First-principles data

Br1 S1 Y1 (space group Pmmn), temperature: 300 by Boltzmann equation in r2SCAN+rVV10 → Tr(κL)/3 at 300 K from DFT (r2SCAN) and the Boltzmann transport equation 3.56 W/m·K, smallest eigenvalue of the κL tensor at 300 K (r2SCAN-BTE) 0.71 W/m·K, ratio of the largest to the smallest principal lattice thermal conductivity at 300 K in r2SCAN with van der Waals interactions 7.6, mode-averaged phonon linewidth normalized by frequency at 300 K in r2SCAN with van der Waals corrections 1.6 %, ratio of coherence conductivity κc to total lattice thermal conductivity κL at 300 K (BTE with the r2SCAN functional) 2 %
ordered Cs0.75Na0.25Ge (space group Cmcm), temperature: 300 by Boltzmann equation in r2SCAN → Tr(κL)/3 at 300 K from DFT (r2SCAN) and the Boltzmann transport equation 0.33 W/m·K
ordered TiW0.5Mo0.5S5 (space group Pmn2_1), temperature: 300 by Boltzmann equation in r2SCAN+rVV10 → Tr(κL)/3 at 300 K from DFT (r2SCAN) and the Boltzmann transport equation 9.57 W/m·K, mean phonon Γ/ω at 300 K (r2SCAN BTE) 3.7 %, ratio of coherence conductivity κc to total lattice thermal conductivity κL at 300 K (BTE with the r2SCAN functional) 2 %
B2 Co1 Lu1 O6 (space group R-3), temperature: 300, grain: 20 by Boltzmann equation in r2SCAN → Tr(κL)/3 at 300 K from DFT (r2SCAN) and the Boltzmann transport equation 13.92 W/m·K, smallest eigenvalue of the κL tensor at 300 K (r2SCAN-BTE) 12.81 W/m·K, κL,max/κL,min at 300 K (r2SCAN, BTE) 1.13, mean phonon Γ/ω at 300 K (r2SCAN BTE) 0.9 %, ratio of coherence conductivity κc to total lattice thermal conductivity κL at 300 K (BTE with the r2SCAN functional) 2 %, phonon thermal conductivity for 20 nm grains at 300 K calculated with r2SCAN 4.3 W/m·K
zircon-type yttrium arsenate, temperature: 300, grain: 20 by Boltzmann equation in r2SCAN → Tr(κL)/3 at 300 K from DFT (r2SCAN) and the Boltzmann transport equation 13.39 W/m·K, smallest eigenvalue of the κL tensor at 300 K (r2SCAN-BTE) 11.13 W/m·K, κL,max/κL,min at 300 K (r2SCAN, BTE) 1.61, mean phonon Γ/ω at 300 K (r2SCAN BTE) 1.2 %, ratio of coherence conductivity κc to total lattice thermal conductivity κL at 300 K (BTE with the r2SCAN functional) 3 %, phonon thermal conductivity for 20 nm grains at 300 K calculated with r2SCAN 5.5 W/m·K
Ge1 O1 Sr3 (space group Pnma) by Boltzmann equation in r2SCAN+rVV10 → Tr(κL)/3 at 300 K from DFT (r2SCAN) and the Boltzmann transport equation 1.97 W/m·K, smallest eigenvalue of the κL tensor at 300 K (r2SCAN-BTE) 1.88 W/m·K, κL,max/κL,min at 300 K (r2SCAN, BTE) 1.10
B2 Ba1 S4 (space group I422), temperature: 300 by Boltzmann equation in r2SCAN → Tr(κL)/3 at 300 K from DFT (r2SCAN) and the Boltzmann transport equation 8.89 W/m·K, lowest directional κL at 300 K (r2SCAN) 3.09 W/m·K, lattice thermal conductivity anisotropy κ_max/κ_min at 300 K (r2SCAN) 6.6, mean fractional phonon linewidth ⟨Γ/ω⟩ at T = 300 K from r²SCAN 1.6 %, ratio of coherence conductivity κc to total lattice thermal conductivity κL at 300 K (BTE with the r2SCAN functional) 3 %
alpha-sodium monouranate, temperature: 300 by Boltzmann equation in r2SCAN → Tr(κL)/3 at 300 K from DFT (r2SCAN) and the Boltzmann transport equation 4.12 W/m·K
ordered Hf0.5Ti0.5Cl2 (space group Pmmn), temperature: 300 by Boltzmann equation in r2SCAN+rVV10 → Tr(κL)/3 at 300 K from DFT (r2SCAN) and the Boltzmann transport equation 16.86 W/m·K, smallest eigenvalue of the κL tensor at 300 K (r2SCAN-BTE) 1.33 W/m·K, κL,max/κL,min at 300 K (r2SCAN, BTE) 22.16, mean phonon Γ/ω at 300 K (r2SCAN BTE) 0.5 %, ratio of coherence conductivity κc to total lattice thermal conductivity κL at 300 K (BTE with the r2SCAN functional) 0.0 %
tin dioxide (SnO2) (space group C2/m), temperature: 300 by Boltzmann equation in r2SCAN → Tr(κL)/3 at 300 K from DFT (r2SCAN) and the Boltzmann transport equation 28.01 W/m·K; vs observed: SnO2 (P42/mnm): thermal conductivity = 30.3 W/(m K) (ceramic, 311 K, 98% SnO2, bulk density 6.62 g/cm3)
Ca3PdO4 (calcium palladium oxide) (space group Immm) by Boltzmann equation in r2SCAN+rVV10 → Tr(κL)/3 at 300 K from DFT (r2SCAN) and the Boltzmann transport equation 5.43 W/m·K
As2 Ba1 Mg2 O8 (space group R-3), temperature: 300 by Boltzmann equation in r2SCAN → Tr(κL)/3 at 300 K from DFT (r2SCAN) and the Boltzmann transport equation 3.37 W/m·K, lowest directional κL at 300 K (r2SCAN) 1.68 W/m·K, lattice thermal conductivity anisotropy κ_max/κ_min at 300 K (r2SCAN) 2.5, mean fractional phonon linewidth ⟨Γ/ω⟩ at T = 300 K from r²SCAN 2.2 %, ratio of coherence conductivity κc to total lattice thermal conductivity κL at 300 K (BTE with the r2SCAN functional) 10 %